Calculated properties

- Mg₄Zn₃O₇ [R3̄m]: DFT-PBE heat of formation -2.11 eV/atom
- ordered CdSe₀.₅Te₀.₅ [P1], neutral oxygen in an interstitial position, 24-atom simulation cell, with respect to the elemental phases: MACE-MPA-0 (machine-learned potential) E_f -0.34 eV
- InGaS₃ [Cm]: PET-OMat-S (machine-learned potential) G_VRH 12.66 GPa, E_Hill 32.18 GPa
- Mn3O4 [I41/amd], Fe substituting for Mn (site 1 of 2), 1 in 12: DFT-PBEsol total spin magnetic moment of the cell 12.92 μ_B, largest local magnetic moment (spin contribution) 4.043 μ_B